Calculated properties

compound	symmetry	functional	result
SrCoO6I	P312	BLYP	C13 44.06 GPa; C33 105.4 GPa; C44 36.70 GPa; ν_VRH 0.279; v_L (polycrystal) 5.543 km/s; polycrystalline transverse sound velocity 3.071 km/s
TiNiAl2	No. 63	DFT (r2SCAN)	volume per atom 14.3 Å3/atom